DFT results

crystal; symmetry; method; calculated lowest direct bandgap [eV]
AgSbTi2O6; R3; optB88-vdW; 2.406